1. otherwise clean Si0.75Ge0.25(001)-2×1, band of the Si-H stretch of SiH bonded to three Si (one mode per cell) at the reacting site before the step Cl* + H* → HCl(g) (at the two atoms of one dimer (Si-Cl and Si-H)), 2.4 nm² cell: rev-vdW-DF2 (remark: not checked against measurements) integrated IR absorption intensity per cell, polarised along the surface normal 12 km/mol
2. clean W(110), band of the umbrella of CH3 bonded to C (one mode per cell) at the reacting site after the step EtSH → SEt* + H* (EtSH dissociates at a bond to H), 1.1 nm² cell: r²SCAN+rVV10 (remark: not checked against measurements; the product may have lower forms) integrated IR absorption intensity per cell, polarised along the surface normal 0.0 km/mol
3. (10-10) surface of AlN with one NH2 group bonded to each outermost aluminum and one hydrogen atom to each outermost nitrogen, band of the Al-N stretch of NH2 bonded to Al (4 modes per cell) at the reacting site after the step N-H* + N-Hf(NH2)3* → (N)2Hf(NH2)2* + NH3 (earlier: HfCl4 binds at N-H and loses Cl as HCl, then NH3 replaces the grafted group's Cl with NH2, releasing HCl (three times)), 0.9 nm² cell: rev-vdW-DF2 (remark: not checked against measurements; the product may have lower forms) integrated IR absorption intensity per cell, polarised along the surface normal 50 km/mol
4. 4H-SiC(0001):H (1 H per top Si), band of the antisymmetric Hf-N stretch of N bonded to two C and Hf (mixed with the rock of CH3 bonded to N; symmetric N-C stretch of CH3 bonded to N; 2 modes per cell) at the reacting site after the step Si-H* + Hf(NMe2)4 → Si-Hf(NMe2)3* + HNMe2, 1.0 nm² cell: r²SCAN+rVV10 (remark: not checked against measurements; the product may have lower forms) integrated IR absorption intensity per cell, polarised along the surface normal 0.2 km/mol